Compound  Space group  Case  Functional  Remark  Average DOS within approximately ±0.4 eV of the Fermi level [states/eV per atom]
SrLa₂Bi₉  P4/mmm  Mg_Bi defect (site 2 of 4), on 1 of 18 sublattice sites  AM05  -  0.507
V₅As₃  C2/c  Si_As defect (next to 2 As and 8 V), on 1 of 12 sublattice sites  HSE12s  doubtful: the average over energy may be far from the value at the Fermi level itself, and can even change the other way  0.406
Ti2MoGa2  P4/mbm  -  PBEsol  -  0.696
Ba₂Mg₃AlGe₄  P4̄m2  -  HSE06  -  0.140
Ti₆GaSi  P6̄m2  Ge_Si defect, on 1 of 6 sublattice sites  LDA  -  1.024
Sc2Zn2Sn  C2/m  -  PBEsol  -  0.722
BaPbTa15O32  R3  -  vdW-DF3-opt2  -  0.194
Ta2Nb3Ru5  P2/m  neutral Ta-on-Ru antisite (next to 4 Nb, 6 Ru and 4 Ta), 30-atom cell  r2SCAN+SOC  -  0.692